Calculated properties

hexagonal ThPtGe (P63/mmc) by r2SCAN -> crystal density 12.67 g cm⁻³, cohesive energy 6.36 eV per atom, electronic density of states at the Fermi level N(EF) 0.287 per eV per atom
tetragonal Ce2Be10C7 (I4/mmm) by PBE -> crystal density 4.70 g cm⁻³, E_hull (compound itself excluded from the hull) 30 meV per atom, cohesive energy 5.52 eV per atom, electronic density of states at the Fermi level N(EF) 0.18 per eV per atom
monoclinic Cs2KFe2S4 (C2/m) by r2SCAN -> magnetic moment per atom 0.0 μ_B/atom
monoclinic FeNbV2O8 (P2) by r2SCAN+U -> crystal density 5.07 g cm⁻³, E_hull (compound itself excluded from the hull) 36 meV per atom
RbPaS3 (I4/mcm) by r2SCAN -> magnetic moment per atom 0.0 μ_B/atom
cubic NaPtCd2 (Fm-3m) by r2SCAN -> bulk modulus B 82 GPa
Ba4Zr4Te3Se9 (Pm) by HSE06 -> calculated smallest direct band-gap energy Eg,dir 0.39 eV
tetragonal TiFe2BeP (P4/nmm) by r2SCAN+rVV10 -> crystal density 5.71 g cm⁻³, E_hull (compound itself excluded from the hull) 65 meV per atom, cohesive energy 5.05 eV per atom, electronic density of states at the Fermi level N(EF) 0.52 per eV per atom